{"compound": "MnNi5", "space_group": "Cmmm", "system": "+3.38% shear strain between [100] and [010]", "method": "r2SCAN meta-GGA", "mean density of states in a window of roughly ±0.2 eV centred on EF [states/eV per atom]": 0.670, "spin polarization near the Fermi level [%]": -55.35, "maximum site-projected spin moment [μB]": 3.609, "strain energy Es [meV per atom]": 5.696, "shearing stress [GPa]": 4.849}
{"compound": "LuAt3", "space_group": "Cmcm", "method": "r2SCAN+D3(BJ)", "volume [Å³ per atom]": 42}